## monoclinic Pt4SrAs6(101) surface (C2/c, no. 15)
r2SCAN meta-GGA results
remark: may be polar
E_surf: 1.28 J/m2

## tetragonal SnMgP2 (I-42d, no. 122)
DD-r²SCANH with spin-orbit coupling results
computed E_gap: 2.35 eV